According to r2SCAN+rVV10, Co4CuSe8 in F-43m, #216 has a DOS within ~0.4 eV of EF of 0.509 states/eV per atom.
According to HISS, NbCo2 in Fd-3m, #227 (remark: doubtful: the cells may be in different spin or electronic states, so their differences needn't come from the stated change) has a DOS within ~0.4 eV of EF of 0.697 states/eV per atom.
According to PBEsol, ZrTiCo2Ge2 in Pmn21, #31 has a DOS within ~0.4 eV of EF of 0.763 states/eV per atom and an energy relative to the composition-weighted average of ZrCoGe and TiCoGe in their Pnma forms of 16.72 meV per atom.
According to OFR2, a neutral Ti-on-Sn antisite in TiAu2Sn in P4/mmm (32-atom cell) has a DOS within ~0.4 eV of EF of 0.781 states/eV per atom.